{"formula": "unsupported 6-cation-layer ZrO2 (100) slab cleaved from the monoclinic P21/c phase", "case": "with 2 HCl taken up on each face per 28 Å² cell", "xc": "r2SCAN+rVV10", "remark": "not checked against measurements", "avg. bond length of surface Cl (bound to 1 cation) [Å]": 2.41, "average Bader charge q(Cl) at surface sites with 1 nearest-neighbour cation [e]": -0.63, "average bond length of 4-fold coordinated surface O [Å]": 2.19, "Bader partial charge averaged over surface oxygen atoms bridging 4 cations [e]": -1.35, "average M–OH bond length for surface OH coordinated to 2 cations [Å]": 2.16, "average net charge from Bader analysis of surface OH attached to 2 metal centers [e]": -0.67}